Simulation summary

A substitutional Se impurity at the F site in rutile MgF2 [P42/mnm] (atoms exchanged with reservoirs of the pure elements) was studied in HSE (remark: not checked against measurements), where its formation energy with Fermi level in mid gap equals 8.19 eV, its most stable charge with Fermi level in mid gap equals 0.00 e, its formation energy with Fermi level at valence band top (charge +4) equals -2.73 eV, its formation energy with Fermi level at valence band top (charge +3) equals -1.75 eV, its formation energy with Fermi level at valence band top (charge +2) equals 1.12 eV and its formation energy with Fermi level at valence band top (charge +1) equals 4.36 eV.

Within DD-r²SCAN, Sc on Hf's site next to a vacancy of O in monoclinic HfO2 [P21/c] (on the O site with 3 Hf neighbours at a mean 2.08 Å, net spin 1 μB at charge +2 and 0 μB at charge +1) (remark: the host also self-traps holes; from an extrapolated curve; such barriers missed their lab check, and real ones can be far lower) is found to have a classical capture barrier from the configuration-coordinate curves (hole capture at charge +1) of 0.06 eV and a Marcus capture barrier (hole capture at charge +1) of 0.08 eV.